AlInN₄ScY in Cm, no. 8 by GGA-PBE (remark: doubtful: the cell and its end members may not have kept one structure) => energy of mixing from In2ScAlN4 and Y2ScAlN4 in the Cm structure 28.27 meV/atom